Crystal, System, Method, Remark, Result
"gallium zinc oxide (amorphous, 5 Ga per 1 Zn)", "Ga atom (bonded to 4 O; 3.85 Å from the defect) at an O vacancy (charge +2; the missing O was bonded to 3 Ga; nearest metals Ga at 1.7 Å, Ga at 2.4 Å, Ga at 2.7 Å, Ga at 2.9 Å and Ga at 3.2 Å)", LAK on r2SCAN geometries, such values missed their lab check; a learned potential made the glass, quadrupole coupling C_Q of ⁷¹Ga 25.4 MHz
"indium gallium oxide (amorphous, 3 In per 1 Ga)", "Ga atom (bonded to 4 O at 1.78 to 1.93 Å), quenched structure 6, no defects", r2SCAN, "such values missed their lab check; a learned potential made the glass; the sign means little, as η is near 1", quadrupole coupling C_Q of ⁷¹Ga 20.8 MHz; field-gradient asymmetry η 0.97
amorphous In-Ga oxide (In:Ga = 1:1), "Ga atom (bonded to 4 O at 1.82 to 2.01 Å), defect-free, quenched sample 7", HSE06 on r2SCAN geometries, such values missed their lab check; a learned potential made the glass, quadrupole coupling C_Q of ⁷¹Ga 24.8 MHz
amorphous In-Ga-Zn-O (In:Ga:Zn = 1:1:2), "Ga atom (bonded to 4 O; 3.83 Å from the defect) at an O vacancy (charge +2; the missing O was bonded to 1 Ga and 3 Zn; nearest metals Zn at 2.2 Å, Zn at 2.3 Å, Zn at 2.3 Å, Ga at 2.7 Å and Zn at 3.2 Å)", LAK on r2SCAN geometries, "such values missed their lab check; a learned potential made the glass; the sign means little, as η is near 1", quadrupole coupling C_Q of ⁷¹Ga -18.2 MHz
amorphous In-Ga-Zn-O (In:Ga:Zn = 1:1:4), "Ga atom (with a share of the trapped electrons; neighbours O at 1.93, 2.01, 2.01 and 2.08 Å; nearest metal Ga at 2.65 Å; 1.6 Å from the defect) at an O vacancy (charge 0; the missing O was bonded to 2 Ga and 2 Zn; nearest metals Ga at 1.5 Å, Ga at 1.6 Å, Zn at 2.5 Å, Zn at 2.8 Å and Zn at 3.3 Å)", r2SCAN, "such values missed their lab check; a learned potential made the glass; includes a lasting rearrangement of the glass; the sign means little, as η is near 1", quadrupole coupling C_Q of ⁷¹Ga -7.0 MHz; field-gradient asymmetry η 0.96
"indium gallium oxide (amorphous, 1 In per 2 Ga)", "Ga atom (bonded to 4 O at 1.82 to 1.86 Å), quenched structure 5, no defects", HSE06 on r2SCAN geometries, such values missed their lab check; a learned potential made the glass, quadrupole coupling C_Q of ⁷¹Ga -15.6 MHz
amorphous In-Ga-Zn oxide (In:Ga:Zn = 2:3:1), "Ga atom (bonded to 4 O at 1.82 to 1.87 Å) (the higher in coupling of 2 such), defect-free, quenched sample 5", HSE06 on r2SCAN geometries, such values missed their lab check; a learned potential made the glass, quadrupole coupling C_Q of ⁷¹Ga 7.5 MHz
"gallium zinc oxide (amorphous, 1 Ga per 1 Zn)", "Ga atom (neighbours O at 1.78, 1.82 and 1.85 Å; H at 1.66 Å; nearest metal Zn at 2.75 Å; 1.66 Å from the defect) at an O vacancy holding one H (charge +1; as H on metal; the missing O was bonded to 2 Ga and 1 Zn; nearest metals Ga at 1.8 Å, Ga at 1.9 Å, Zn at 2.6 Å, Zn at 2.9 Å and Ga at 3.3 Å)", LAK on r2SCAN geometries, "such values missed their lab check; a learned potential made the glass; the sign means little, as η is near 1", quadrupole coupling C_Q of ⁷¹Ga 15.7 MHz; field-gradient asymmetry η 0.93
amorphous In-Ga oxide (In:Ga = 1:5), "Ga atom (bonded to 4 O; 3.46 Å from the defect) at interstitial H (charge +1; as a hydroxyl; nearest metals Ga at 2.4 Å, Ga at 2.5 Å, Ga at 2.6 Å, Ga at 3.0 Å and Ga at 3.4 Å)", LAK on r2SCAN geometries, such values missed their lab check; a learned potential made the glass, quadrupole coupling C_Q of ⁷¹Ga 15.0 MHz
Ga2O3 (amorphous), "Ga atom (bonded to 5 O; 3.66 Å from the defect) at an O vacancy holding one H (charge +1; as H on metal; the missing O was bonded to 3 Ga; nearest metals Ga at 2.0 Å, Ga at 2.0 Å, Ga at 2.2 Å, Ga at 3.1 Å and Ga at 3.3 Å)", LAK on r2SCAN geometries, "such values missed their lab check; a learned potential made the glass; the sign means little, as η is near 1", quadrupole coupling C_Q of ⁷¹Ga 18.8 MHz
amorphous In-Ga-Zn-O (In:Ga:Zn = 3:1:1), "Ga atom (bonded to 5 O; to 6 O without the defect; 2.26 Å from the defect) at an O vacancy (charge 0; the missing O was bonded to 1 In and 2 Ga; nearest metals In at 1.4 Å, Ga at 1.8 Å, Ga at 2.3 Å, In at 3.5 Å and In at 3.5 Å)", r2SCAN, such values missed their lab check; a learned potential made the glass; it may ionize in a larger cell, quadrupole coupling C_Q of ⁷¹Ga 19.2 MHz; field-gradient asymmetry η 0.28
amorphous In-Ga-Zn oxide (In:Ga:Zn = 1:4:1), "Ga atom (bonded to 5 O at 1.87 to 2.02 Å), defect-free, quenched sample 6", r2SCAN, such values missed their lab check; a learned potential made the glass, quadrupole coupling C_Q of ⁷¹Ga -14.5 MHz; field-gradient asymmetry η 0.87
"gallium zinc oxide (amorphous, 2 Ga per 1 Zn)", "Ga atom (with a share of the trapped electrons; neighbours O at 1.87, 1.92 and 1.98 Å; nearest metal Ga at 2.45 Å; 1.82 Å from the defect) at an O vacancy holding one H (charge -1; as H on metal; the missing O was bonded to 3 Ga; nearest metals Ga at 1.7 Å, Ga at 1.8 Å, Ga at 2.2 Å, Zn at 2.9 Å and Ga at 3.1 Å)", r2SCAN, such values missed their lab check; a learned potential made the glass; metals trap two of the electrons, quadrupole coupling C_Q of ⁷¹Ga 24.6 MHz; field-gradient asymmetry η 0.73
amorphous InGaZnO4, "Ga atom (bonded to 4 O; 3.23 Å from the defect) at interstitial H (charge +1; as a hydroxyl; nearest metals Ga at 2.5 Å, Ga at 2.5 Å, In at 2.8 Å, In at 2.8 Å and Ga at 3.2 Å)", LAK on r2SCAN geometries, such values missed their lab check; a learned potential made the glass; includes a lasting rearrangement of the glass, quadrupole coupling C_Q of ⁷¹Ga -32.0 MHz
amorphous In-Ga-Zn-O (In:Ga:Zn = 1:3:6), "Ga atom (bonded to 6 O; to 5 O without the defect; 2.68 Å from the defect) at interstitial H (charge -1; as a hydroxyl; nearest metals Zn at 2.5 Å, Ga at 2.5 Å, Zn at 2.5 Å, Ga at 2.7 Å and Zn at 3.0 Å)", HSE06 on r2SCAN geometries, "such values missed their lab check; a learned potential made the glass; metals trap two of the electrons, and in HSE06 such forms are almost never as stable as charge +1; includes a lasting rearrangement of the glass", quadrupole coupling C_Q of ⁷¹Ga -16.5 MHz
amorphous In-Ga-Zn-O (In:Ga:Zn = 1:3:2), "Ga atom (bonded to 4 O; 3.80 Å from the defect) at an O vacancy holding two H (charge +2; as one H on metal and a hydroxyl; the missing O was bonded to 2 Ga and 2 Zn; nearest metals Zn at 1.5 Å, Ga at 1.9 Å, Zn at 2.2 Å, Ga at 2.3 Å and Ga at 3.3 Å)", HSE06 on r2SCAN geometries, such values missed their lab check; a learned potential made the glass, quadrupole coupling C_Q of ⁷¹Ga -19.1 MHz
amorphous In-Ga-Zn oxide (In:Ga:Zn = 3:2:1), "Ga atom (bonded to 5 O at 1.89 to 2.07 Å), defect-free, quenched sample 8", HSE06 on r2SCAN geometries, such values missed their lab check; a learned potential made the glass, quadrupole coupling C_Q of ⁷¹Ga 6.8 MHz
"gallium zinc oxide (amorphous, 1 Ga per 5 Zn)", "Ga atom (bonded to 5 O; to 4 O without the defect; 3.72 Å from the defect) at an O vacancy holding two H (charge 0; as two H on metals; the missing O was bonded to 1 Ga and 3 Zn; nearest metals Zn at 1.6 Å, Ga at 2.0 Å, Zn at 2.2 Å, Zn at 2.3 Å and Ga at 3.3 Å)", r2SCAN, such values missed their lab check; a learned potential made the glass, quadrupole coupling C_Q of ⁷¹Ga 8.2 MHz; field-gradient asymmetry η 0.61
amorphous In-Ga-Zn-O (In:Ga:Zn = 2:1:3), "Ga atom (bonded to 4 O; 3.15 Å from the defect) at interstitial H (charge -1; as H on metal; nearest metals Ga at 1.6 Å, In at 1.9 Å, Zn at 2.7 Å, Zn at 3.0 Å and Ga at 3.2 Å)", r2SCAN, such values missed their lab check; a learned potential made the glass; usually not the lowest form at this charge, quadrupole coupling C_Q of ⁷¹Ga 17.6 MHz; field-gradient asymmetry η 0.60
"indium gallium oxide (amorphous, 2 In per 1 Ga)", "Ga atom (bonded to 5 O; 3.13 Å from the defect) at interstitial H (charge -1; as a hydroxyl; nearest metals Ga at 2.4 Å, In at 2.5 Å, In at 2.7 Å, In at 2.7 Å and In at 2.8 Å)", r2SCAN, "such values missed their lab check; a learned potential made the glass; metals trap two of the electrons, and in HSE06 such forms are almost never as stable as charge +1", quadrupole coupling C_Q of ⁷¹Ga -15.0 MHz; field-gradient asymmetry η 0.71
"gallium zinc oxide (amorphous, 1 Ga per 2 Zn)", "Ga atom (bonded to 5 O; 2.98 Å from the defect) at an O vacancy (charge +2; the missing O was bonded to 2 Ga and 1 Zn; nearest metals Zn at 2.8 Å, Ga at 2.9 Å, Ga at 3.0 Å, Zn at 3.0 Å and Ga at 3.3 Å)", LAK on r2SCAN geometries, such values missed their lab check; a learned potential made the glass; includes a lasting rearrangement of the glass, quadrupole coupling C_Q of ⁷¹Ga 23.7 MHz
amorphous In-Ga-Zn-O (In:Ga:Zn = 5:1:6), "Ga atom (bonded to 4 O; 3.93 Å from the defect) at an O vacancy with one H 3.3 Å away (charge -1; as H on metal; the missing O was bonded to 2 In and 2 Zn; the metals nearest to the vacant site are In at 1.6 Å, Zn at 1.8 Å, Zn at 2.0 Å, Zn at 2.3 Å and Zn at 3.6 Å)", r2SCAN, "such values missed their lab check; a learned potential made the glass; it may ionize in a larger cell; metals trap two of the electrons, and in HSE06 such forms are almost never as stable as charge +1", quadrupole coupling C_Q of ⁷¹Ga -17.0 MHz; field-gradient asymmetry η 0.26
amorphous In-Ga-Zn-O (In:Ga:Zn = 1:2:1), "Ga atom (with a share of the trapped electrons; neighbours O at 1.85, 1.85 and 1.95 Å; nearest metal In at 2.71 Å; 2.54 Å from the defect) at an O vacancy holding one H (charge -1; as H on metal; the missing O was bonded to 1 In and 2 Ga; nearest metals Ga at 1.9 Å, In at 2.0 Å, Ga at 2.5 Å, Zn at 2.7 Å and In at 3.1 Å)", LAK on r2SCAN geometries, "such values missed their lab check; a learned potential made the glass; metals trap two of the electrons, and in HSE06 such forms are almost never as stable as charge +1; includes a lasting rearrangement of the glass; the sign means little, as η is near 1", quadrupole coupling C_Q of ⁷¹Ga -12.5 MHz; field-gradient asymmetry η 0.99